Calculated properties

1. C6H10CdCl4N2 in P21/c: r2SCAN+rVV10 mean phonon frequency (N) 728 cm-1, mean phonon frequency (H) 1697 cm-1, mean phonon frequency (Cd) 103 cm-1, mean phonon frequency (C) 864 cm-1, mean phonon frequency (Cl) 146 cm-1
2. Ga2MoO4(SeO3)2 in Pnma: r2SCAN mean phonon frequency (Ga) 226 cm-1, mean phonon frequency (Mo) 278 cm-1, mean phonon frequency (Se) 264 cm-1, mean phonon frequency (O) 460 cm-1
3. CsV3O8 in P21/m: r2SCAN mean phonon frequency (Cs) 55 cm-1, mean phonon frequency (V) 365 cm-1, mean phonon frequency (O) 447 cm-1
4. Rb2Cu(H2P2O7)2·2H2O in P-1: r2SCAN mean phonon frequency (Rb) 70 cm-1, mean phonon frequency (Cu) 195 cm-1, mean phonon frequency (H) 1620 cm-1, mean phonon frequency (P) 632 cm-1, mean phonon frequency (O) 489 cm-1
5. Sc4BCl6 in Pbam: r2SCAN mean phonon frequency 227 cm-1, Debye temperature of the mean phonon frequency 435 K, widest phonon gap 86 cm-1, zero point energy 42.1 meV/atom, isochoric specific heat at 298 K 0.607 J/(g K)
6. beta-TaON in P21/c: r2SCAN mean phonon frequency (Ta) 185 cm-1, mean phonon frequency (O) 471 cm-1, mean phonon frequency (N) 600 cm-1
7. NaSmGeO4 in Pnma: r2SCAN mean phonon frequency (Na) 194 cm-1, mean phonon frequency (Sm) 140 cm-1, mean phonon frequency (Ge) 297 cm-1, mean phonon frequency (O) 433 cm-1
8. Bi3Al5S12 in Ia-3d: r2SCAN mean phonon frequency (Bi) 59 cm-1, mean phonon frequency (Al) 300 cm-1, mean phonon frequency (S) 242 cm-1
9. Y2In in P63/mmc: r2SCAN mean phonon frequency (Y) 113 cm-1, mean phonon frequency (In) 98 cm-1
10. CaGeO3 in I41/a: r2SCAN mean phonon frequency (Ca) 234 cm-1, mean phonon frequency (Ge) 288 cm-1, mean phonon frequency (O) 461 cm-1
11. CsC3N3Se3 in C2/c: r2SCAN+rVV10 mean phonon frequency (Cs) 54 cm-1, mean phonon frequency (C) 700 cm-1, mean phonon frequency (N) 506 cm-1, mean phonon frequency (Se) 124 cm-1
12. LaIr2Ge2 in P4/nmm: r2SCAN mean phonon frequency (La) 104 cm-1, mean phonon frequency (Ir) 114 cm-1, mean phonon frequency (Ge) 190 cm-1
13. In(SeO3)(OH) in P-1: r2SCAN mean phonon frequency (In) 163 cm-1, mean phonon frequency (H) 1633 cm-1, mean phonon frequency (Se) 255 cm-1, mean phonon frequency (O) 428 cm-1
14. Na2SnTeO6 in P21/c: r2SCAN mean phonon frequency (Na) 211 cm-1, mean phonon frequency (Sn) 214 cm-1, mean phonon frequency (Te) 266 cm-1, mean phonon frequency (O) 438 cm-1
15. T′-Nd2CuO4: r2SCAN mean phonon frequency (Nd) 146 cm-1, mean phonon frequency (Cu) 205 cm-1, mean phonon frequency (O) 381 cm-1
16. AgCuHgSnTe4 in I-4: r2SCAN+rVV10 mean phonon frequency 104 cm-1, Debye temperature of the mean phonon frequency 200 K, widest phonon gap 18 cm-1, zero point energy 19.3 meV/atom, isochoric specific heat at 298 K 0.194 J/(g K)
17. SrAl2Te2Se2 in Cccm: r2SCAN+rVV10 mean phonon frequency (Sr) 87 cm-1, mean phonon frequency (Al) 298 cm-1, mean phonon frequency (Te) 105 cm-1, mean phonon frequency (Se) 132 cm-1
18. CuC2NH2Br in P-1: r2SCAN+rVV10 mean phonon frequency (Cu) 113 cm-1, mean phonon frequency (C) 850 cm-1, mean phonon frequency (N) 714 cm-1, mean phonon frequency (H) 1669 cm-1, mean phonon frequency (Br) 106 cm-1
19. half-Heusler HoNiSb: r2SCAN mean phonon frequency (Ho) 119 cm-1, mean phonon frequency (Ni) 162 cm-1, mean phonon frequency (Sb) 140 cm-1
20. CsTlY2S4 in P-6m2: r2SCAN+rVV10 mean phonon frequency (Cs) 69 cm-1, mean phonon frequency (Tl) 44 cm-1, mean phonon frequency (Y) 147 cm-1, mean phonon frequency (S) 215 cm-1
21. AgAl5Te8 in P-42m: r2SCAN+rVV10 mean phonon frequency (Ag) 82 cm-1, mean phonon frequency (Al) 275 cm-1, mean phonon frequency (Te) 103 cm-1
22. GeIrTe in P21/c: r2SCAN mean phonon frequency (Ge) 202 cm-1, mean phonon frequency (Ir) 146 cm-1, mean phonon frequency (Te) 154 cm-1
23. Co8Al in I4/mmm: r2SCAN mean phonon frequency (Co) 209 cm-1, mean phonon frequency (Al) 300 cm-1
24. K5CuSb2 in R-3m: r2SCAN+rVV10 mean phonon frequency (K) 96 cm-1, mean phonon frequency (Cu) 120 cm-1, mean phonon frequency (Sb) 83 cm-1
25. Sb8Te9 in R-3m: r2SCAN+rVV10 mean phonon frequency (Sb) 91 cm-1, mean phonon frequency (Te) 89 cm-1
26. Zn2CrN3 in Cmc21: r2SCAN mean phonon frequency 368 cm-1, Debye temperature of the mean phonon frequency 707 K, widest phonon gap 102 cm-1, zero point energy 68.5 meV/atom, isochoric specific heat at 298 K 0.500 J/(g K)
27. half-Heusler ZrPdPb in F-43m: r2SCAN mean phonon frequency (Zr) 158 cm-1, mean phonon frequency (Pd) 147 cm-1, mean phonon frequency (Pb) 101 cm-1
28. BaErCuSe3 in Cmcm: r2SCAN+rVV10 mean phonon frequency (Ba) 85 cm-1, mean phonon frequency (Er) 103 cm-1, mean phonon frequency (Cu) 115 cm-1, mean phonon frequency (Se) 144 cm-1
29. YBiTe3 in P21/m: r2SCAN+rVV10 mean phonon frequency (Y) 128 cm-1, mean phonon frequency (Bi) 71 cm-1, mean phonon frequency (Te) 94 cm-1
30. Cu2MgGeSe4 in I-42m: r2SCAN mean phonon frequency (Cu) 118 cm-1, mean phonon frequency (Mg) 236 cm-1, mean phonon frequency (Ge) 192 cm-1, mean phonon frequency (Se) 153 cm-1
31. In2Te2S in Imm2: r2SCAN+rVV10 mean phonon frequency (In) 116 cm-1, mean phonon frequency (Te) 104 cm-1, mean phonon frequency (S) 211 cm-1
32. CrAsSe4 in C2/m: r2SCAN+rVV10 mean phonon frequency (Cr) 207 cm-1, mean phonon frequency (As) 146 cm-1, mean phonon frequency (Se) 140 cm-1